| Compound | Symmetry | Case | Functional | Remark | Result | experiment |
|---|---|---|---|---|---|---|
| hexagonal Al$_{2}$CuHgO$_{4}$ | P$\bar{6}$m2, No. 187 | - | LAK | - | density of states within about 0.2 eV of the Fermi level 0.143 states/eV per atom; spin polarisation near the Fermi level -53.84 %; largest spin moment on one atom 0.280 μB | - |
| HfZr2Nb2N5 | I4mm | on the lattice of HfTa2Nb2N5 | DFT (PBEsol) | - | density of states within about 0.2 eV of the Fermi level 0.316 states/eV per atom | - |
| tetragonal Pd$_{6}$PtFe | P4/mmm, No. 123 | - | DFT (PBEsol) | - | density of states within about 0.2 eV of the Fermi level 1.169 states/eV per atom; spin polarisation near the Fermi level -21.30 %; largest spin moment on one atom 3.213 μB | - |
| tetragonal Al$_{3}$CuCo | I4mm, No. 107 | -1% biaxial strain in the (001) plane | DFT (PBEsol) | - | density of states within about 0.2 eV of the Fermi level 0.423 states/eV per atom; energy relative to the unstrained cell 1.622 meV/atom; mean in-plane stress, positive in tension -1.652 GPa | - |
| MgCu3S4 | P4mm | at 16 GPa | PBE+D3(BJ) | - | density of states within about 0.2 eV of the Fermi level 0.303 states/eV per atom | - |
| cubic HgGa | P2$_{1}$3, No. 198 | on the lattice of AgHg | DFT (PBE) | - | density of states within about 0.2 eV of the Fermi level 0.413 states/eV per atom | - |
| tetragonal Sb$_{2}$S$_{2}$Te | I4/mmm, No. 139 | at 8 GPa | DFT (PBE) | doubtful | density of states within about 0.2 eV of the Fermi level 0.103 states/eV per atom | - |
| NiAs-type ferrous sulfide | P6$_{3}$/mmc, No. 194 | on the lattice of FeSe | PW91 | - | density of states within about 0.2 eV of the Fermi level 1.322 states/eV per atom; spin polarisation near the Fermi level -43.21 %; largest spin moment on one atom 2.807 μB | unstrained FeS (NiAs type, P63/mmc): ordered moment 4 μB (for Fe) |
| rhombohedral HfTiCN | R3m, No. 160 | -1.5% uniaxial strain along [0001] | AM05 | - | density of states within about 0.2 eV of the Fermi level 0.291 states/eV per atom; mean Fermi velocity 6.704 10⁵ m/s | - |
| tetragonal NbMoN$_{2}$ | P4/mmm, No. 123 | - | LAK | - | density of states within about 0.2 eV of the Fermi level 0.565 states/eV per atom | - |
| rhombohedral Ga$_{2}$B$_{3}$N$_{4}$As | R3m, No. 160 | - | r2SCAN meta-GGA | - | density of states within about 0.2 eV of the Fermi level 0.127 states/eV per atom | - |
| NbWS2Te2 | - | sheet | MS2 | - | density of states within about 0.2 eV of the Fermi level 0.634 states/eV per atom | - |